{"compound": "K4MgCr3O12", "space_group": "P-3, No. 147", "method": "r²SCAN", "atomic volume [Å³ per atom]": 16.5}
{"compound": "NaAuBi", "space_group": "F-43m, No. 216", "method": "r²SCAN+rVV10", "atomic volume [Å³ per atom]": 25.3}
{"compound": "NaCa4LaN2", "space_group": "R-3m, No. 166", "method": "r²SCAN+rVV10", "atomic volume [Å³ per atom]": 28.6}
{"compound": "La3ZrSb2", "space_group": "P-4m2, No. 115", "method": "r²SCAN", "atomic volume [Å³ per atom]": 31.1}